Computed values

Crystal  Space group  Theory  Photon energy hν at the 1 per micron onset of direct absorption [eV]  Calculated offset of the absorption onset above the band gap [eV]  Photon energy hν at the 10 per micron onset of direct absorption [eV]  Optical absorption coefficient for vertical transitions at a wavelength of 589 nm [per μm]  Photovoltaic efficiency limit of a 0.5 μm film from direct optical transitions [%]
Li2HgCdF6  Cm  r2SCAN shifted to the HSE06 gap  4.79  0.31  5.26  0.00  0.0
C$_{16}$H$_{16}$Se$_2$  No. 14  r2SCAN+rVV10 shifted to the HSE06 gap  4.23  0.02  4.49  0.00  0.0
ScSrKCl$_6$  No. 163  r2SCAN+rVV10 shifted to the HSE06 gap  5.80  0.04  5.82  0.00  0.0
LaAg5Cl8  I-4  r2SCAN shifted to the HSE06 gap  4.05  0.63  4.62  0.00  0.1
AgNO$_3$ (silver nitrate)  No. 18  r2SCAN shifted to the HSE06 gap  3.91  0.05  4.09  0.00  0.1
AlBa$_2$F$_7$  No. 15  r2SCAN shifted to the HSE06 gap  9.02  0.19  9.89  0.00  0.0
C$_6$H$_6$F$_4$N$_4$O$_8$  No. 14  r2SCAN+rVV10 shifted to the HSE06 gap  5.89  0.01  5.94  0.00  0.0
Ca$_3$P$_3$N$_7$  No. 13  r2SCAN shifted to the HSE06 gap  4.79  0.18  5.48  0.00  0.0